[LAK on r²SCAN geometries] low-density a-InGaZnO4 (ρ = 5.53 g/cm³), In atom (bonded to 5 O at 2.03 to 2.22 Å), defect-free, melt-quenched sample 1 (remark: such values missed their lab check, which had only other elements; a learned potential made the glass): ¹¹⁵In nuclear quadrupole coupling constant (C_Q) = 226 MHz